Crystal  System  Theory  ⟨d(O–Cu)⟩ for bonds to the surface [Å]  Mean Q_Bader of a molecule's largest adsorbed fragment [e]  Change in surface dipole moment per simulation cell from the uninhibited surface (positive when its positive end faces outward) [e Å]
clean copper (111) surface  inhibitor layer of ethanol (bound by EtOH → C2H5O* + ½ H2), 0.7 molecules per nm² in a 1.48 nm² surface cell  r2SCAN+rVV10  1.99  -0.58  0.33